Simulation summary

[DFT-HSE06] CsInBr3 (R-3), (10-10) surface, 7.0 Å film: ionization energy = 5.35 eV
[DFT-r2SCAN] LiLaAg2P2, thin film exposing the (10-10) face, film thickness ~15 Å, plane indexed on the ordered lattice: ionization energy = 4.61 eV
[r2SCAN+rVV10] ZrTi2Sn2S10, sheet: ionization energy = 6.75 eV
[DFT-r2SCAN] InGa4As4Sb (Cm, no. 8), (010)-oriented surface, t_film = 6.2 Å: ionization energy = 5.11 eV